Relaxed structures from a DFT study of a neutral P atom on N's site in clean AlN(000-1)-2×2 with Al adatoms

They can include metastable forms and reference structures, such as a clean host or a free molecule. Learned potentials proposed many of the starting structures, and made any amorphous part.

A slab (Al63H18N62P), relaxed in r2SCAN+rVV10 with the first 45 atoms held:
144
Lattice="10.7519 0 0 -5.3759 9.3114 0 0 0 27.5" pbc="T T F"
H 3.158 0.852 6
H 8.435 2.309 6
H -0.841 3.047 6
H -2.218 3.955 6
H 3.059 5.413 6
H 4.535 6.151 6
H 3.158 7.059 6
H -2.317 8.517 6
H -0.841 9.255 6
N 3.584 0 6.337
N -1.792 3.104 6.337
N 3.584 6.208 6.337
H 8.96 0 6.707
H 0.896 1.552 6.707
H 6.272 1.552 6.707
H 3.584 3.104 6.707
H 0.896 4.656 6.707
H 6.272 4.656 6.707
H -1.792 6.208 6.707
H -4.48 7.76 6.707
H 0.896 7.76 6.707
Al 3.584 0 8.287
Al 8.96 0 8.287
Al 0.896 1.552 8.287
Al 6.272 1.552 8.287
Al -1.792 3.104 8.287
Al 3.584 3.104 8.287
Al 0.896 4.656 8.287
Al 6.272 4.656 8.287
Al -1.792 6.208 8.287
Al 3.584 6.208 8.287
Al -4.48 7.76 8.287
Al 0.896 7.76 8.287
N 1.792 0 8.875
N 7.168 0 8.875
N -0.896 1.552 8.875
N 4.48 1.552 8.875
N 1.792 3.104 8.875
N 7.168 3.104 8.875
N -0.896 4.656 8.875
N 4.48 4.656 8.875
N -3.584 6.208 8.875
N 1.792 6.208 8.875
N -0.896 7.76 8.875
N 4.48 7.76 8.875
Al 1.796 0.001 10.76
Al 7.167 0.002 10.751
Al -0.897 1.556 10.76
Al 4.478 1.552 10.766
Al 1.793 3.105 10.751
Al 7.17 3.102 10.761
Al -0.895 4.654 10.766
Al 4.475 4.656 10.761
Al -3.582 6.208 10.751
Al 1.795 6.203 10.761
Al -0.899 7.761 10.761
Al 4.478 7.757 10.766
N 3.584 0 11.383
N 8.959 0.005 11.37
N 0.897 1.554 11.371
N 6.27 1.554 11.378
N -1.792 3.104 11.383
N 3.58 3.106 11.384
N 0.9 4.653 11.384
N 6.269 4.654 11.362
N -1.789 6.207 11.378
N 3.581 6.203 11.384
N -4.476 7.761 11.37
N 0.896 7.756 11.362
Al 8.957 0.004 13.249
Al 0.899 1.556 13.248
Al 6.269 4.652 13.234
Al -4.475 7.759 13.249
Al 0.894 7.755 13.234
Al 3.584 0.005 13.267
Al 6.267 1.556 13.263
Al -1.788 3.107 13.267
Al 3.576 3.105 13.27
Al 0.901 4.65 13.27
Al -1.786 6.206 13.263
Al 3.58 6.201 13.27
N 4.481 7.762 13.829
N 1.785 0.011 13.873
N -0.882 1.551 13.873
N 4.474 1.561 13.871
N 1.785 3.092 13.919
N 7.166 3.117 13.869
N 4.493 4.647 13.884
N -0.885 4.655 13.871
N 1.778 6.214 13.884
N 7.163 6.193 13.857
N -0.884 7.764 13.869
N 1.782 9.299 13.857
Al 7.164 6.184 15.736
Al 4.484 7.767 15.691
Al 1.773 9.296 15.736
Al 1.788 0.003 15.755
Al -0.891 1.55 15.755
Al 4.468 1.57 15.751
Al 1.785 3.092 15.823
Al 7.169 3.122 15.752
Al 4.497 4.647 15.772
Al -0.875 4.654 15.751
Al 1.776 6.218 15.772
Al -0.881 7.77 15.752
N 3.578 0.001 16.31
N 6.282 1.557 16.288
N -1.788 3.099 16.31
N -1.792 6.219 16.288
N 3.587 6.213 16.264
N 6.279 7.745 16.283
N 3.568 9.31 16.283
N 3.575 3.123 16.401
N 0.918 4.657 16.401
N 0.88 1.525 16.533
N 6.282 4.654 16.501
N 0.889 7.768 16.501
Al 6.177 1.554 18.134
Al -1.743 6.126 18.134
Al 3.662 6.343 18.09
Al 6.175 7.707 18.136
Al 3.587 9.201 18.136
Al 3.634 0.104 18.168
Al -1.727 3.2 18.167
Al 3.711 3.055 18.294
Al 0.791 4.741 18.294
Al 0.763 1.322 18.475
Al 6.307 4.666 18.487
Al 0.887 7.796 18.487
N 4.518 1.535 18.734
N -0.93 4.68 18.734
N 4.496 7.787 18.7
N 7.21 0.108 18.908
N 9.669 1.513 18.889
N 7.231 2.998 18.909
N 4.424 4.759 18.914
N 1.909 6.21 18.914
N -3.511 6.298 18.908
N -1.019 7.761 18.909
N -3.524 9.13 18.889
Al 8.034 1.545 19.728
P 1.757 3.044 19.722
Al -2.679 7.73 19.728
Al 2.854 4.942 19.892

A slab (Al63H18N62P), relaxed in r2SCAN+rVV10 with the first 45 atoms held:
144
Lattice="10.7519 0 0 -5.3759 9.3114 0 0 0 27.5" pbc="T T F"
H 3.158 0.852 6
H 8.435 2.309 6
H -0.841 3.047 6
H -2.218 3.955 6
H 3.059 5.413 6
H 4.535 6.151 6
H 3.158 7.059 6
H -2.317 8.517 6
H -0.841 9.255 6
N 3.584 0 6.337
N -1.792 3.104 6.337
N 3.584 6.208 6.337
H 8.96 0 6.707
H 0.896 1.552 6.707
H 6.272 1.552 6.707
H 3.584 3.104 6.707
H 0.896 4.656 6.707
H 6.272 4.656 6.707
H -1.792 6.208 6.707
H -4.48 7.76 6.707
H 0.896 7.76 6.707
Al 3.584 0 8.287
Al 8.96 0 8.287
Al 0.896 1.552 8.287
Al 6.272 1.552 8.287
Al -1.792 3.104 8.287
Al 3.584 3.104 8.287
Al 0.896 4.656 8.287
Al 6.272 4.656 8.287
Al -1.792 6.208 8.287
Al 3.584 6.208 8.287
Al -4.48 7.76 8.287
Al 0.896 7.76 8.287
N 1.792 0 8.875
N 7.168 0 8.875
N -0.896 1.552 8.875
N 4.48 1.552 8.875
N 1.792 3.104 8.875
N 7.168 3.104 8.875
N -0.896 4.656 8.875
N 4.48 4.656 8.875
N -3.584 6.208 8.875
N 1.792 6.208 8.875
N -0.896 7.76 8.875
N 4.48 7.76 8.875
Al 7.169 0.001 10.75
Al 4.479 1.55 10.765
Al 9.853 1.553 10.762
Al 1.792 3.105 10.75
Al 7.171 3.103 10.759
Al -0.897 4.654 10.768
Al 4.478 4.657 10.759
Al -3.583 6.209 10.753
Al 1.795 6.206 10.762
Al -0.898 7.761 10.759
Al 4.479 7.758 10.768
Al -3.582 9.31 10.759
N 8.958 0.002 11.379
N 0.897 1.551 11.367
N 6.274 1.553 11.377
N 3.584 3.106 11.377
N 8.957 3.101 11.382
N 0.899 4.655 11.379
N 6.27 4.653 11.367
N -1.791 6.211 11.379
N 3.583 6.204 11.383
N -4.477 7.762 11.379
N 0.894 7.76 11.367
N -1.793 9.309 11.38
Al 0.901 1.552 13.242
Al 6.269 4.651 13.242
Al 0.894 7.764 13.242
Al 8.959 0.002 13.263
Al 6.275 1.552 13.257
Al 3.582 3.107 13.257
Al 8.958 3.101 13.267
Al 0.899 4.656 13.263
Al -1.793 6.21 13.263
Al 3.583 6.205 13.267
Al -4.477 7.76 13.263
Al -1.794 9.308 13.26
N 4.48 1.552 13.849
N -0.896 4.656 13.847
N 4.48 7.76 13.847
N 1.791 0.012 13.886
N -0.878 1.552 13.872
N 1.792 3.092 13.885
N 7.158 3.11 13.886
N 4.49 4.65 13.886
N 1.783 6.223 13.872
N 7.159 6.192 13.871
N -0.886 7.765 13.886
N 1.782 9.305 13.885
Al 4.48 1.552 15.707
Al -0.896 4.656 15.718
Al 4.48 7.76 15.718
Al 1.783 0.017 15.774
Al -0.873 1.552 15.756
Al 1.783 3.087 15.774
Al 7.158 3.12 15.775
Al 4.499 4.655 15.774
Al 1.78 6.227 15.756
Al 7.156 6.188 15.756
Al -0.877 7.76 15.774
Al 1.782 9.295 15.774
N 3.594 0.017 16.343
N 8.961 0.009 16.299
N 6.252 1.552 16.343
N 3.594 3.087 16.343
N 8.961 3.095 16.299
N 0.903 4.661 16.299
N -1.8 6.211 16.299
N 3.576 6.204 16.299
N -4.473 7.754 16.299
N 0.9 1.552 16.518
N 6.27 4.653 16.518
N 0.894 7.763 16.518
Al 3.608 0.041 18.195
Al 6.225 1.552 18.195
Al 3.608 3.063 18.195
Al -1.709 3.194 18.157
Al 0.777 4.682 18.157
Al -1.755 6.091 18.157
Al 3.621 6.324 18.157
Al 6.152 7.733 18.157
Al 3.666 9.221 18.157
Al 0.904 1.552 18.513
Al 6.268 4.649 18.513
Al 0.892 7.766 18.513
N -0.896 4.656 18.726
N 4.48 7.759 18.726
N 7.287 0.094 18.906
N 9.756 1.552 18.921
N 7.287 3.009 18.906
N 1.814 3.254 18.906
N 4.338 4.712 18.906
N 1.842 6.122 18.921
N -3.534 6.294 18.921
N -1.037 7.703 18.906
N -3.562 9.161 18.906
P 4.48 1.552 19.623
Al 8.096 1.552 19.747
Al 2.672 4.684 19.747
Al -2.704 7.732 19.747

A slab (Al63H18N62P), relaxed in r2SCAN+rVV10 with the first 45 atoms held:
144
Lattice="10.7519 0 0 -5.3759 9.3114 0 0 0 27.5" pbc="T T F"
H 3.158 0.852 6
H 8.435 2.309 6
H -0.841 3.047 6
H -2.218 3.955 6
H 3.059 5.413 6
H 4.535 6.151 6
H 3.158 7.059 6
H -2.317 8.517 6
H -0.841 9.255 6
N 3.584 0 6.337
N -1.792 3.104 6.337
N 3.584 6.208 6.337
H 8.96 0 6.707
H 0.896 1.552 6.707
H 6.272 1.552 6.707
H 3.584 3.104 6.707
H 0.896 4.656 6.707
H 6.272 4.656 6.707
H -1.792 6.208 6.707
H -4.48 7.76 6.707
H 0.896 7.76 6.707
Al 3.584 0 8.287
Al 8.96 0 8.287
Al 0.896 1.552 8.287
Al 6.272 1.552 8.287
Al -1.792 3.104 8.287
Al 3.584 3.104 8.287
Al 0.896 4.656 8.287
Al 6.272 4.656 8.287
Al -1.792 6.208 8.287
Al 3.584 6.208 8.287
Al -4.48 7.76 8.287
Al 0.896 7.76 8.287
N 1.792 0 8.875
N 7.168 0 8.875
N -0.896 1.552 8.875
N 4.48 1.552 8.875
N 1.792 3.104 8.875
N 7.168 3.104 8.875
N -0.896 4.656 8.875
N 4.48 4.656 8.875
N -3.584 6.208 8.875
N 1.792 6.208 8.875
N -0.896 7.76 8.875
N 4.48 7.76 8.875
Al 1.794 0 10.766
Al 7.165 0.002 10.751
Al -0.897 1.553 10.766
Al 4.483 1.55 10.762
Al 1.792 3.104 10.756
Al 7.167 3.102 10.76
Al -0.899 4.657 10.762
Al 4.479 4.66 10.76
Al -3.581 6.206 10.751
Al 1.797 6.209 10.76
Al -0.897 7.758 10.76
Al 4.477 7.755 10.762
N 0.895 1.551 11.385
N 6.273 1.553 11.386
N 3.59 3.106 11.371
N 8.955 3.107 11.374
N 0.895 4.662 11.371
N 6.271 4.655 11.367
N -1.792 6.209 11.386
N 3.583 6.206 11.39
N 0.895 7.758 11.367
N 6.271 7.755 11.371
N -1.787 9.309 11.374
N 3.58 9.308 11.371
Al 3.602 3.111 13.249
Al 0.893 4.675 13.249
Al 6.272 4.656 13.242
Al 6.269 7.74 13.249
Al 0.896 7.759 13.242
Al 3.569 9.299 13.249
Al 0.896 1.552 13.273
Al 6.266 1.552 13.276
Al 8.945 3.116 13.252
Al -1.789 6.203 13.276
Al 3.587 6.212 13.279
Al -1.774 9.304 13.252
N 9.833 1.552 13.845
N 1.804 3.124 13.844
N -3.573 9.291 13.845
N 4.468 1.552 13.873
N 7.153 3.116 13.887
N -0.89 4.646 13.873
N 4.498 4.662 13.887
N 1.788 6.227 13.887
N 7.165 6.189 13.886
N -0.878 7.753 13.887
N 4.486 7.77 13.873
N 1.777 9.299 13.886
Al 9.648 1.552 15.697
Al 1.896 3.284 15.696
Al -3.48 9.131 15.696
Al 4.455 1.552 15.76
Al 7.114 3.128 15.783
Al -0.883 4.634 15.76
Al 4.529 4.69 15.783
Al 7.173 6.148 15.782
Al 1.797 6.267 15.783
Al -0.848 7.725 15.783
Al 4.493 7.781 15.76
Al 1.738 9.287 15.782
N 6.255 1.552 16.321
N -1.784 6.193 16.321
N 3.593 6.222 16.321
N 8.887 3.115 16.351
N 3.63 3.161 16.351
N 0.923 4.724 16.351
N 6.299 7.691 16.351
N -1.746 9.254 16.351
N 3.511 9.3 16.351
N 6.272 4.656 16.539
N 0.896 7.76 16.539
P 0.896 1.552 16.731
Al 3.605 0.079 18.228
Al 6.137 1.552 18.177
Al 3.605 3.025 18.228
Al -1.734 3.161 18.228
Al 0.817 4.634 18.228
Al -1.725 6.091 18.177
Al 3.651 6.324 18.176
Al 6.193 7.781 18.228
Al 3.642 9.254 18.228
Al 6.272 4.656 18.526
Al 0.896 7.759 18.526
N 4.451 1.552 18.743
N -0.882 4.631 18.743
N 4.494 7.784 18.743
N 7.2 0.113 18.95
N 7.2 2.991 18.949
N 4.366 4.684 18.949
N 1.873 6.123 18.949
N -3.503 6.292 18.95
N -1.01 7.731 18.95
Al 0.896 1.552 19.035
N 9.691 1.552 19.17
N 1.874 3.247 19.17
N -3.502 9.168 19.17
Al 7.971 1.552 19.831
Al 2.734 4.736 19.831
Al -2.642 7.679 19.831

A slab (Al63H18N62P), relaxed in r2SCAN+rVV10 with the first 45 atoms held:
144
Lattice="10.7519 0 0 -5.3759 9.3114 0 0 0 27.5" pbc="T T F"
H 3.158 0.852 6
H 8.435 2.309 6
H -0.841 3.047 6
H -2.218 3.955 6
H 3.059 5.413 6
H 4.535 6.151 6
H 3.158 7.059 6
H -2.317 8.517 6
H -0.841 9.255 6
N 3.584 0 6.337
N -1.792 3.104 6.337
N 3.584 6.208 6.337
H 8.96 0 6.707
H 0.896 1.552 6.707
H 6.272 1.552 6.707
H 3.584 3.104 6.707
H 0.896 4.656 6.707
H 6.272 4.656 6.707
H -1.792 6.208 6.707
H -4.48 7.76 6.707
H 0.896 7.76 6.707
Al 3.584 0 8.287
Al 8.96 0 8.287
Al 0.896 1.552 8.287
Al 6.272 1.552 8.287
Al -1.792 3.104 8.287
Al 3.584 3.104 8.287
Al 0.896 4.656 8.287
Al 6.272 4.656 8.287
Al -1.792 6.208 8.287
Al 3.584 6.208 8.287
Al -4.48 7.76 8.287
Al 0.896 7.76 8.287
N 1.792 0 8.875
N 7.168 0 8.875
N -0.896 1.552 8.875
N 4.48 1.552 8.875
N 1.792 3.104 8.875
N 7.168 3.104 8.875
N -0.896 4.656 8.875
N 4.48 4.656 8.875
N -3.584 6.208 8.875
N 1.792 6.208 8.875
N -0.896 7.76 8.875
N 4.48 7.76 8.875
Al 9.834 1.545 10.749
Al -3.578 9.289 10.749
Al 7.168 0.002 10.754
Al 4.495 1.539 10.756
Al 1.792 3.104 10.785
Al 7.176 3.103 10.768
Al -0.915 4.662 10.756
Al 4.493 4.67 10.75
Al -3.583 6.209 10.755
Al 1.798 6.226 10.75
Al -0.901 7.766 10.768
Al 4.476 7.752 10.775
N 0.87 1.507 11.321
N 3.631 3.107 11.336
N 0.875 4.698 11.336
N 3.579 0.005 11.396
N 6.287 1.553 11.393
N -1.786 3.102 11.396
N 6.283 4.656 11.383
N -1.798 6.221 11.393
N 3.579 6.198 11.401
N 6.268 7.749 11.393
N 0.89 7.769 11.383
N 3.577 9.303 11.393
Al 0.766 1.327 13.17
Al 3.834 3.109 13.193
Al 0.775 4.875 13.193
Al 3.573 0.018 13.29
Al 6.327 1.544 13.289
Al -1.771 3.103 13.291
Al 6.325 4.666 13.268
Al 3.572 6.188 13.298
Al -1.826 6.251 13.288
Al 6.257 7.708 13.288
Al 0.878 7.811 13.269
Al 3.547 9.273 13.288
N 4.555 1.529 13.885
N 9.806 1.498 13.909
N 7.185 3.116 13.911
N -0.953 4.71 13.885
N 4.569 4.68 13.92
N 7.164 6.197 13.921
N 1.768 6.297 13.92
N 4.47 7.742 13.887
N -0.894 7.781 13.911
N -3.606 9.242 13.909
N 1.785 9.303 13.921
P 1.782 3.086 13.969
Al 1.775 0.023 15.81
Al -0.868 1.549 15.81
Al 4.484 1.572 15.767
Al 7.174 3.124 15.808
Al 4.507 4.65 15.82
Al -0.88 4.669 15.767
Al 1.773 6.228 15.82
Al 7.164 6.199 15.812
Al -0.882 7.775 15.808
Al 4.479 7.757 15.768
Al 1.786 9.304 15.812
Al 1.787 3.096 16.177
N 3.576 0.017 16.36
N 8.959 0.005 16.362
N 6.284 1.561 16.361
N -1.773 3.106 16.36
N -1.79 6.222 16.361
N 3.578 6.197 16.36
N -4.475 7.761 16.362
N 3.639 3.115 16.474
N 0.878 4.709 16.474
N 6.287 4.662 16.57
N 0.894 7.776 16.57
N 0.871 1.509 16.684
Al 3.638 0.099 18.228
Al 6.166 1.548 18.216
Al -1.733 3.2 18.228
Al -1.742 6.114 18.216
Al 3.642 6.308 18.223
Al 6.167 7.767 18.222
Al 3.643 9.224 18.222
Al 3.698 3.004 18.316
Al 0.753 4.705 18.316
Al 0.883 1.529 18.639
Al 6.287 4.664 18.564
Al 0.896 7.776 18.564
N 4.484 7.766 18.786
N 4.504 1.521 18.851
N -0.934 4.661 18.851
N 7.235 0.11 18.976
N 9.724 1.555 19.017
N 7.226 2.997 18.971
N 1.862 3.225 19.005
N 4.373 4.673 19.022
N 1.861 6.124 19.022
N -3.522 6.321 18.976
N -1.018 7.756 18.972
N -3.515 9.199 19.017
Al 8.05 1.556 19.804
Al 2.704 4.684 19.824
Al -2.677 7.749 19.805

A slab (Al63H18N62P), relaxed in r2SCAN+rVV10 with the first 45 atoms held:
144
Lattice="10.7519 0 0 -5.3759 9.3114 0 0 0 27.5" pbc="T T F"
H 3.158 0.852 6
H 8.435 2.309 6
H -0.841 3.047 6
H -2.218 3.955 6
H 3.059 5.413 6
H 4.535 6.151 6
H 3.158 7.059 6
H -2.317 8.517 6
H -0.841 9.255 6
N 3.584 0 6.337
N -1.792 3.104 6.337
N 3.584 6.208 6.337
H 8.96 0 6.707
H 0.896 1.552 6.707
H 6.272 1.552 6.707
H 3.584 3.104 6.707
H 0.896 4.656 6.707
H 6.272 4.656 6.707
H -1.792 6.208 6.707
H -4.48 7.76 6.707
H 0.896 7.76 6.707
Al 3.584 0 8.287
Al 8.96 0 8.287
Al 0.896 1.552 8.287
Al 6.272 1.552 8.287
Al -1.792 3.104 8.287
Al 3.584 3.104 8.287
Al 0.896 4.656 8.287
Al 6.272 4.656 8.287
Al -1.792 6.208 8.287
Al 3.584 6.208 8.287
Al -4.48 7.76 8.287
Al 0.896 7.76 8.287
N 1.792 0 8.875
N 7.168 0 8.875
N -0.896 1.552 8.875
N 4.48 1.552 8.875
N 1.792 3.104 8.875
N 7.168 3.104 8.875
N -0.896 4.656 8.875
N 4.48 4.656 8.875
N -3.584 6.208 8.875
N 1.792 6.208 8.875
N -0.896 7.76 8.875
N 4.48 7.76 8.875
Al 1.776 3.113 10.742
Al 1.808 9.302 10.742
Al -0.892 1.553 10.767
Al 4.479 1.55 10.806
Al 7.186 3.114 10.751
Al -0.897 4.654 10.769
Al 4.48 4.676 10.751
Al 1.791 6.212 10.767
Al 7.166 6.204 10.758
Al -0.897 7.742 10.751
Al 4.479 7.758 10.769
Al -3.598 9.302 10.751
N 6.321 1.553 11.34
N 3.561 3.147 11.34
N -1.817 9.269 11.344
N 8.973 0.002 11.392
N 0.902 1.551 11.38
N -1.78 3.102 11.396
N 6.268 4.649 11.38
N 0.891 4.668 11.392
N -1.798 6.198 11.392
N 3.576 6.217 11.396
N 6.267 7.749 11.392
N 0.892 7.765 11.38
Al 6.518 1.552 13.202
Al 3.461 3.317 13.202
Al -1.915 9.098 13.206
Al 0.916 1.552 13.265
Al -1.741 3.112 13.288
Al 6.262 4.638 13.265
Al 0.863 4.696 13.285
Al -1.811 6.159 13.285
Al 3.565 6.256 13.288
Al 6.239 7.719 13.285
Al 0.886 7.777 13.265
Al 3.635 9.303 13.285
N -0.862 1.552 13.912
N 1.722 3.146 13.906
N 7.239 3.143 13.907
N -0.896 4.656 13.897
N 4.479 4.737 13.907
N 1.775 6.237 13.912
N 7.151 6.178 13.911
N -0.897 7.678 13.907
N 4.48 7.76 13.897
N -3.654 9.269 13.907
N 1.863 9.272 13.906
P 4.48 1.552 13.985
Al -0.868 1.552 15.809
Al 1.785 3.105 15.803
Al 7.172 3.109 15.803
Al -0.896 4.656 15.772
Al 4.483 4.662 15.803
Al 1.778 6.232 15.809
Al 7.154 6.183 15.808
Al -0.893 7.752 15.804
Al 4.48 7.759 15.772
Al -3.592 9.31 15.804
Al 1.796 9.306 15.803
Al 4.48 1.552 16.214
N 8.97 0.005 16.368
N 6.364 1.552 16.446
N -1.782 3.098 16.367
N 3.538 3.183 16.446
N 0.896 4.667 16.368
N -1.802 6.201 16.368
N 3.574 6.214 16.367
N 6.272 7.747 16.368
N -1.838 9.231 16.446
N 0.912 1.552 16.569
N 6.264 4.642 16.568
N 0.888 7.773 16.569
Al -1.732 3.197 18.224
Al 0.784 4.661 18.224
Al -1.741 6.108 18.224
Al 3.635 6.306 18.224
Al 6.16 7.753 18.225
Al 3.644 9.217 18.224
Al 3.604 0.034 18.274
Al 6.232 1.552 18.274
Al 3.604 3.069 18.274
Al 0.901 1.552 18.574
N 4.48 1.552 18.594
Al 6.269 4.651 18.574
Al 0.893 7.764 18.574
N -0.896 4.655 18.8
N 4.48 7.759 18.8
N 7.246 0.106 19.038
N 9.748 1.552 18.982
N 7.246 2.998 19.038
N 1.844 3.224 19.038
N 4.349 4.67 19.038
N 1.846 6.114 18.982
N -3.53 6.301 18.983
N -1.027 7.744 19.037
N -3.532 9.19 19.037
Al 8.111 1.552 19.84
Al 2.664 4.696 19.84
Al -2.711 7.719 19.841
